PET-OMAD-S (machine-learned potential) run on ordered ZnSe₀.₂₅S₀.₇₅ (P4̄3m) finished: cell volume per atom = 20.0 Å³/atom